Compound  Symmetry  Case  Functional  Remark  Result
potassium chromite  C2/m  platinum-on-chromium substitution, 1 in every 8 substituted  revM11  doubtful: the run may have ended in a false, metastable or unconverged electronic or spin state  net spin moment of the cell 2 μB
post-perovskite magnesium metasilicate  -  bismuth-on-silicon substitution, 8.33% Bi substitution  PBEsol  -  net spin moment of the cell 1 μB; largest spin moment on one atom 0.168 μB
RbIrPoO6  P312  neutral interstitial lithium, 27 atoms per supercell  LDA  -  net spin moment of the cell 5 μB; largest spin moment on one atom 0.819 μB
CsPbInCl6  P312  tin-on-indium substitution, 16.7% Sn substitution  r2SCAN  -  net spin moment of the cell 1 μB; largest spin moment on one atom 0.308 μB